Calculated properties

Compound  Space group  Case  Functional  Result
rock-salt cadmium sulfide  -  +3% biaxial strain in the (001) plane  MACE-MPA-0 (machine-learned potential)  lowest zone-center optical phonon frequency (negative if imaginary) 26.21 1/cm
MgCaSrBaSi$_{2}$O$_{8}$  P3m1  +1.5% uniaxial strain along [0001]  PET-OMAD-S (machine-learned potential)  mean atomic volume 12.8 A^3/atom
CrTi$_{2}$N$_{3}$  P-3m1  -  SCAN  density of states within about 0.2 eV of the Fermi energy 0.360 states/eV per atom; spin polarization near E$_{F}$ -0.82 %; largest local spin magnetic moment μ$_{spin}$ 2.623 μ_B
FeCoBaAs$_{2}$  I-4m2  -2% biaxial strain in the (001) plane  DFT-PBE  density of states within about 0.2 eV of the Fermi energy 0.574 states/eV per atom; strain energy 7.882 meV atom⁻¹; mean in-plane stress σ$_{∥}$ (positive = tensile) -3.064 GPa
Sn$_{5}$C  P3m1  -  DFT-PBEsol  c-axis resistivity scaling figure of merit (ρ$_{0λ}$) 61.66 10⁻¹⁶ Ω m²
Hf$_{2}$LaKO$_{6}$  Pmm2  -  DFT-PBE  formation energy from the elements -3.31 eV/atom
AuIn  Cmmm  -  PW91  density of states within about 0.2 eV of the Fermi energy 0.413 states/eV per atom; mean magnitude of the group velocity on the Fermi surface 9.036 10⁵ m/s
AlTi$_{3}$Si$_{2}$  P6$_{3}$/mmc  -  DFT-PBE  mean atomic volume 17.3 A^3/atom